DFT (r2SCAN) predicts that Sc3TiSn2N2 (P3m1) has an E_form of -1.35 eV atom⁻¹. DFT-PBEsol predicts that cubic perovskite strontium hafnium oxide (starting symmetry: Pmmm) has a mass density of 7.591 g/cc, an average nearest-neighbour interatomic distance of 2.218 Å, a unit cell dimension a of 4.096 Å and a min. NN distance for Hf of 2.048 Å. Experimentally, SrHfO3 (Pm-3m) has a = 4.08 Å (E2_1 (perovskite type), listed as cubic, diffraction). Experimentally, SrHfO3 (orthorhombic perovskite, Pnma) has a density of 7.6 g/cm³. DFT-PBE predicts that YNi2Al3 (P6/mmm) has a unit cell dimension a of 9.014 Å and a c of 4.063 Å. Experiment gives it a = 9.02, c = 4.07 Å (HoNi2.6Ga2.4 type). PET-OMat-S (machine-learned potential) gives iridium diboride (IrB2) (Pmmn) a volume of 9.5 Å3/atom. rMS-RPBEl predicts that Hg2CdO3 (Cmc21) has a volume of 18.0 Å3/atom. RS-DDH gives oxygen (O) (C2/m) a calculated electronic band gap of 2.85 eV. DFT (r2SCAN) gives KZnInCl6 (P312) a CBM effective mass of 0.72 m0. DFT-PBEsol gives Ba2IrZnO6 (Fm-3m) a bulk modulus of 142 GPa.